Computed values

At the optPBE-vdW level, substitutional scandium on the titanium site (ScTi) in TiW₆ (space group R3̄m, #166) (1 in every 4 substituted) (remark: doubtful: it includes the strain energy of another functional's geometry) shows a substitution energy of 1.01 eV.
At the r2SCAN+SOC level, substitutional lithium on the zinc site (LiZn) in Y₅Zn₂Bi (space group I4/mcm, #140) (1 in every 8 substituted) (remark: doubtful: it includes the strain energy of another functional's geometry) shows a substitution energy of 1.39 eV.
According to DFT (PBEsol), substitutional tin on the germanium site (SnGe) in Zr₃Nb₂Ge₃ (space group P6₃/mcm, #193) (1 in every 12 substituted) has a substitution energy of 1.01 eV.
According to DFT (PBEsol), substitutional iron on the cobalt site (FeCo) (site 1 of 2) in LiCoSO₄F (space group P1̄, #2) (1 in every 4 substituted) has a substitution energy of -0.68 eV.
According to r2SCAN+SOC, substitutional sulfur on the tellurium site (STe) in Th3P4-type La₃Te₄ (1 in every 16 substituted) (remark: doubtful: it includes the strain energy of another functional's geometry) has a substitution energy of -0.67 eV.
At the SG4 level, substitutional cadmium on the indium site (CdIn) in Pt₇In (space group Fm3̄m, #225) (1 in every 8 substituted) (remark: doubtful) shows a substitution energy of 0.59 eV.
According to r2SCAN meta-GGA, Li substituting for Mg in Ca2MgS3 (space group P-3m1) (1 in 4) has a substitution energy of 2.28 eV.
At the DFT (PBEsol) level, substitutional zinc on the aluminum site (ZnAl) in TaFe₂Al (space group P4/mmm, #123) (1 in every 8 substituted) shows a substitution energy of 1.24 eV.
At the r2SCAN+SOC level, substitutional tin on the silicon site (SnSi) (8-fold site) in CaNi₄Si₆ (space group I4̄2m, #121) (1 in every 18 substituted) (remark: doubtful: it includes the strain energy of another functional's geometry) shows a substitution energy of 0.69 eV.
According to DFT (PBEsol), substitutional carbon on the nitrogen site (CN) (site 1 of 2) in ScHf₅N₆ (space group C2/m, #12) (1 in every 18 substituted) (remark: doubtful) has a substitution energy of 1.50 eV.
According to r2SCAN+D3(BJ)-ATM, La substituting for Sr (next to 4 In and 3 Sn) in Sr2InSn (space group P21/m) (1 in 16) (remark: doubtful: it includes the strain energy of another functional's geometry) has a substitution energy of -0.22 eV.
According to DFT (PBEsol), Pt substituting for Ni in δ-Al3Ni2 (space group P-3m1) (1 in 12) has a substitution energy of -0.78 eV.